Within PBE, Ca2MnFeSi2 [P-4m2] (+6.75% shear strain between [001] and [100]) is found to have a density of electronic states g(E) within roughly 0.2 eV on either side of the Fermi level of 0.587 states/eV per atom, a spin polarization near E$_{F}$ of -15.80 % and a highest spin moment of any atom of 2.044 Bohr magnetons. Within WC, IrRhCo$_{2}$ [Cm, no. 8] (+2% uniaxial strain along [010]) is found to have a density of electronic states g(E) within roughly 0.2 eV on either side of the Fermi level of 1.437 states/eV per atom, a mean Fermi speed of 3.061 10⁵ m/s, a spin polarization near E$_{F}$ of -7.98 % and a highest spin moment of any atom of 1.240 Bohr magnetons. Cu$_{2}$PF [P$\bar{4}$m2, no. 115] was studied in PBEsol, where its density of electronic states g(E) within roughly 0.2 eV on either side of the Fermi level equals 0.284 states/eV per atom and its mean Fermi speed equals 5.855 10⁵ m/s. Within PBE, Re$_{2}$S$_{3}$Te [P3m1, no. 156] is found to have a density of electronic states g(E) within roughly 0.2 eV on either side of the Fermi level of 0.720 states/eV per atom, a spin polarization near E$_{F}$ of 17.98 % and a highest spin moment of any atom of 0.376 Bohr magnetons. CuAl$_{3}$ [P4/mmm, no. 123] was studied in PBEsol, where its density of electronic states g(E) within roughly 0.2 eV on either side of the Fermi level equals 0.294 states/eV per atom, its mean Fermi speed equals 10.37 10⁵ m/s, its arithmetic mean of the Voigt and Reuss shear moduli equals 53.07 GPa, its E$_{Hill}$ equals 135.1 GPa, its relative total energy (C2/m phase taken as zero) equals -48.11 meV/atom and its Poisson's ratio (Hill) equals 0.273. rock-salt NbC [Fm-3m] (on the lattice of NbN) was studied in PBEsol, where its density of electronic states g(E) within roughly 0.2 eV on either side of the Fermi level equals 0.341 states/eV per atom and its mean Fermi speed equals 8.502 10⁵ m/s. HfWCN [Pmn21] was studied in LDA, where its density of electronic states g(E) within roughly 0.2 eV on either side of the Fermi level equals 0.644 states/eV per atom. Within r²SCAN, orthorhombic NiGe [Pnma] (-0.8% uniaxial strain along [100]) is found to have a density of electronic states g(E) within roughly 0.2 eV on either side of the Fermi level of 0.300 states/eV per atom, a ΔE vs. the undeformed cell of 0.508 meV/atom and a uniaxial stress (+ tensile, − compressive) of -1.398 GPa. Within revPBE+D3(BJ), In$_{5}$N$_{2}$Sb$_{3}$ [I$\bar{4}$m2, no. 119] (+1.6% biaxial strain in the (001) plane) is found to have a density of electronic states g(E) within roughly 0.2 eV on either side of the Fermi level of 0.344 states/eV per atom. Within r²SCAN, Al4N3Sb [P3m1] (at 2 GPa) is found to have a density of electronic states g(E) within roughly 0.2 eV on either side of the Fermi level of 0.132 states/eV per atom. Co3Fe2Ni5 [P4/mmm] was studied in WC, where its density of electronic states g(E) within roughly 0.2 eV on either side of the Fermi level equals 1.363 states/eV per atom, its spin polarization near E$_{F}$ equals -78.87 % and its highest spin moment of any atom equals 2.806 Bohr magnetons. Within LDA, TiNi$_{2}$Zn [Pmmm, no. 47] is found to have a density of electronic states g(E) within roughly 0.2 eV on either side of the Fermi level of 0.849 states/eV per atom and a mean Fermi speed of 3.020 10⁵ m/s.